Simulation summary

Formula	System	Functional	Remark	Infrared intensity per cell of a single line as high as the gain peak [km/mol]
Si(110) slab with H atoms on the remaining surface sites	gain peak (mostly the Si-H stretch of SiH bonded to Si) in the infrared difference spectrum (after less before, reacting groups only, field normal to the surface, 20 cm-1 line width) of the step SiH3* → SiH* + H2(g) (at two bonded surface atoms (Si-SiH3 and Si-H)), in-plane cell area of 1.3 nm²	r2SCAN+rVV10	not checked against measurements; the product may have lower forms	7.5
otherwise H-covered Si0.5Ge0.5(001)-2×1	gain peak (mostly the symmetric Ge-H stretch of GeH3 bonded to Si) in the infrared difference spectrum (after less before, reacting groups only, field normal to the surface, 20 cm-1 line width) of the step Ge2H6(g) → GeH3* + GeH3* (at the two atoms of one dimer (bare Si and bare Si)), 2.5 nm² cell	r2SCAN+rVV10	not checked against measurements; the product may have lower forms	55
bare Ru(0001)	gain peak (mostly the antisymmetric C-H stretch of CH3 bonded to N) in the infrared difference spectrum (after less before, reacting groups only, field normal to the surface, 20 cm-1 line width) of the step NMe2* → MeN=CH2* + H* (earlier: NMe2 is adsorbed alone), 1.0 nm² cell	r2SCAN+rVV10	not checked against measurements; the product may have lower forms	22
clean Mo(110) surface	gain peak (mostly the antisymmetric deformation of CH3 bonded to three Mo) in the infrared difference spectrum (after less before, reacting groups only, field normal to the surface, 20 cm-1 line width) of the step GaMe3 → GaMe2* + Me*, in-plane cell area of 1.1 nm²	r2SCAN+rVV10	not checked against measurements; the product may have lower forms	3.7
α-cristobalite SiO2(101) slab bearing 4.9 single silanols (≡Si-OH) per square nanometer of surface	gain peak (mostly the symmetric C-H stretch of CH2 bonded to two C; the higher in wavenumber of 2 such) in the infrared difference spectrum (after less before, reacting groups only, field normal to the surface, 20 cm-1 line width) of the step O-H* + Ir(EtCp)(cod) → O-Ir(cod)* + EtCpH (cod = 1,5-cyclooctadiene), in-plane cell area of 1.6 nm²	r2SCAN+rVV10	not checked against measurements; the product may have lower forms	53
clean hexagonal La2O3(0001)	gain peak (mostly the C-H stretch of CH3 bonded to N; the higher in wavenumber of 2 such) in the infrared difference spectrum (after less before, reacting groups only, field normal to the surface, 20 cm-1 line width) of the step SiMe3(NMe2) → SiMe3* + NMe2*, in-plane cell area of 1.2 nm²	r2SCAN+rVV10	not checked against measurements; the product may have lower forms	26
amorphous HfO2 with 6.7 OH per nm²	gain peak (mostly the O-H stretch of hydrogen-bonded OH bonded to two Hf; the higher in wavenumber of 2 such) in the infrared difference spectrum (after less before, reacting groups only, field normal to the surface, 20 cm-1 line width) of the step O-H* + MoO2Cl2 → O-MoO2Cl* + HCl, 1.2 nm² cell	r2SCAN+rVV10	not checked against measurements; one small patch, and a learned potential made the glass; the product may have lower forms	30
clean W(110) surface	gain peak (mostly the antisymmetric C-H stretch of CH3 bonded to C; the higher in wavenumber of 2 such) in the infrared difference spectrum (after less before, reacting groups only, field normal to the surface, 20 cm-1 line width) of the step Ru(dmbd)(CO)3 → Ru(dmbd)(CO)2* + CO* (dmbd = 2,3-dimethylbutadiene), in-plane cell area of 1.1 nm²	r2SCAN+rVV10	not checked against measurements; the product may have lower forms	2.8